Computed values

Calculations on an arsenic interstitial defect (As(i)) in zinc-blende SiC (charge state +5, free-carrier scattering neglected, defect concentration 1 × 10²⁰ cm⁻³) with HSE06 (partly with r2SCAN force constants) + T-matrix and Boltzmann transport (remark: the same calculation in r2SCAN missed its lab check on dopants that give free carriers; the defect's scattering is probably a little low) yield a mean defect-induced phonon scattering rate at 2 THz of 0.58 ns⁻¹, a mean defect-induced phonon scattering rate at 3 THz of 3.3 ns⁻¹, a mean defect-induced phonon scattering rate at 4 THz of 13 ns⁻¹, a mean defect-induced phonon scattering rate at 6 THz of 180 ns⁻¹, a mean defect-induced phonon scattering rate at 8 THz of 230 ns⁻¹ and a mean defect-induced phonon scattering rate at 12 THz of 260 ns⁻¹.